Computed values

compound  symmetry  system  functional  remark  result  experiment
In1 Rh2 Ta2  -  (001)-oriented film, about 8 Å thick (on the ordered crystal's own axes), with Mo for the outermost Ta  rVV10  -  calculated electronic band gap 0.00 eV  -
α-AgGaO2  R-3m  substitutional Ge impurity at the Ag site (GeAg), 1 in 7  HSEsol  -  calculated largest Eg near the Fermi energy 1.434 eV; calculated HOMO-LUMO gap 0.000 eV; total spin magnetic moment of the cell 1 μB; maximum local spin moment 0.161 μB  undoped AgGaO2 (α, delafossite, R-3m): band gap 2.38 eV
cubic O1 Ti1 Zr3  Pm-3m  neutral Ti vacancy (VTi), 35-atom cell  DFT (r2SCAN)  -  D(E) averaged from about 0.4 eV below to about 0.4 eV above EF 0.867 states/eV per atom  -
AlB2-type MnB2  P6/mmm  substitutional Zn impurity at the Mn site (ZnMn), 1 in 8  DFT (PBEsol)  -  substitution energy 3.18 eV  -
cubic Au1 Nb6 Rh1  Pm-3  neutral Nb-on-Rh antisite defect (NbRh), 32-atom cell  HISS  -  D(E) averaged from about 0.4 eV below to about 0.4 eV above EF 0.635 states/eV per atom  -
monoclinic Cd1 Cu2 S2 Si1 Te2  C2  substitutional Bi impurity at the Te site (BiTe), 1 in 8  DFT (LDA)  doubtful: it includes the strain energy of another functional's geometry  substitution energy 1.34 eV  -
rhombohedral S8 Ta1 Zr3  R-3m  -  BEEF-vdW  -  D(E) averaged from about 0.4 eV below to about 0.4 eV above EF 0.323 states/eV per atom  -
rhombohedral Nb3 Te8 V1  R-3m  -  r2SCAN+D3(BJ)  not the ground state  V/N 27.4 Å^3/atom  -
tetragonal Bi1 Zr1  P4/nmm  -  PET-OMAD-S (machine-learned potential)  -  E_form -0.43 eV/atom  -
trigonal In3 Ir2  P-3m1  (0001) surface, 11.0 Å film  DFT (PBEsol)  -  workfunction 4.45 eV  -
orthorhombic C1 N4 Si2  Aea2  -  HISS  -  calculated largest Eg near the Fermi energy 6.470 eV; calculated HOMO-LUMO gap 6.470 eV  -
tetragonal Ba4 S12 Sn3 Ti1  I4mm  -  DFT (PBEsol)  -  E_form -1.20 eV/atom  -
NaCl-type NpS  -  -  DFT (r2SCAN)  -  net magnetic moment μ 2.05 μB per atom  -
monoclinic As2 Se3 Si1 Y6  C2/m  neutral Se-on-As antisite defect (SeAs), 36-atom cell  DFT (PBEsol)  -  D(E) averaged from about 0.4 eV below to about 0.4 eV above EF 0.296 states/eV per atom  -
trigonal Cl6 Co1 Li1 Rb2  P-3m1  neutral H interstitial defect (H_i), 30-atom cell  B1WC  doubtful  calculated largest Eg near the Fermi energy 0.990 eV; calculated HOMO-LUMO gap 0.990 eV  -
orthorhombic Hg2 S1 Se2 Zn1  Cmc21  -  Stillinger-Weber (force field)  -  compression modulus 64 GPa  -
tetragonal Bi2 Br3 I1 La2 O4  I4mm  -  vdW-DF-C09  -  hole effective mass (harmonic mean over directions) 1.957 m₀  -
KZrSe2F  P21/m  S substituting for Se (5-fold site), 1 in 16  MS-PBEl  doubtful: it includes the strain energy of another functional's geometry  substitution energy -0.28 eV  -
Ba1 Fe1 Mn1 P2  -  (100)-oriented film, about 8 Å thick  PBEsol+DMFT  -  calculated electronic band gap 0.00 eV  -
thiogallate-type CdAl2S4  -  neutral Al vacancy (VAl) (site 1 of 2), 35-atom cell, from the pure elements  SevenNet-0+D3(BJ) (machine-learned potential)  -  formation energy E_f 5.43 eV  -
orthorhombic Ba1 Ca1 H2 Mg2 P2  Imma  -  PET-OMat-S (machine-learned potential)  -  GH 22.53 GPa; E_Hill 56.76 GPa; frequency of the highest optical mode at Γ in the computed cell 964.6 cm^-1; energy of mixing ΔE_mix (reference states: BaMgPH and CaMgPH, both in space group P4/nmm) 13.99 meV/atom; VRH Poisson's ratio 0.260; longitudinal wave speed cL in a polycrystal 4.819 km/s  -
W4S4TeSe3  Cm  -  r2SCAN+D3(BJ)  -  energy of mixing ΔE_mix (reference states: WSSe and WSTe, both in space group P-6m2) 1.172 meV/atom  -
monoclinic Mo1 Ta3 W2  Pm  neutral Mo vacancy (VMo), 36-atom cell  DFT (r2SCAN)  -  mean radial shift ⟨Δr⟩ of the defect's first neighbours (negative if inward) -0.045 Å; maximum change in position of a host atom 0.147 Å  -
orthorhombic Mo3 S4 Se4 V1  Imm2  substitutional W impurity at the Mo site (W_Mo) (next to 4 S and 2 Se), 1 in 6  hybrid DFT (HSE06)  doubtful: it includes the strain energy of another functional's geometry  substitution energy 0.21 eV  -
tetragonal Au3 Ba2 Ga4 Pd1  P-4m2  neutral Pd-on-Ga antisite defect (PdGa) (site 1 of 3), 30-atom cell, from the pure elements  hybrid DFT (HSE06)  doubtful: it includes the strain energy of another functional's geometry  formation energy E_f 0.01 eV  -
Cs2RbOCl  Cmcm  -  hybrid DFT (HSE06)  -  calculated largest Eg near the Fermi energy 2.239 eV; calculated HOMO-LUMO gap 2.239 eV  -
trigonal C1 N1 Ti3 Zn1  P-3m1  substitutional Se impurity at the C site (SeC), 1 in 8  hybrid DFT (HSE06)  -  substitution energy 2.45 eV  -
orthorhombic Br1 Cl3 Cs2 F2 Ge1  Fmm2  -  DFT (r2SCAN)  doubtful  hole effective mass (harmonic mean over directions) 1.303 m₀  -
rhombohedral Hf1 S6 Sn1 Zr1  R3  -  TASK  -  CBM effective mass 0.60 m₀  -
Ni3Ti-type TiPt3  -  substitutional Sr impurity at the Ti site (SrTi) (site 2 of 2), 1 in 12  optB88-vdW  doubtful: it includes the strain energy of another functional's geometry  substitution energy 1.39 eV  -
cubic Co1 Hf1 Ru1 Sc1  F-43m  -  hybrid DFT (HSE06)  -  D(E) averaged from about 0.2 eV below to about 0.2 eV above EF 0.207 states/eV per atom; ⟨vF⟩ 4.118 10⁵ m/s  -
Nb2Ni2GeSi  Pmc21  (010) surface, 14.2 Å film  DFT (r2SCAN)  -  mean distance to the closest neighbouring atom 2.415 Å; z_max − z_min of the slab's atomic positions 12.96 Å; shortest interatomic distance 2.270 Å  -